In4As3P in P-43m was studied in DFT (r2SCAN), where its electron-phonon coupling strength calculated with r2SCAN at a hole concentration of 0.05 per atom equals 0.187, its r2SCAN ω_ln for hole doping of 0.05 per atom equals 12.3 meV, its r2SCAN-based critical temperature for superconductivity in anisotropic theory under p-type doping of 0.05 holes per atom equals 0.0 K and its r2SCAN superconducting transition temperature at a doping of 0.05 holes per atom equals 0.0 K.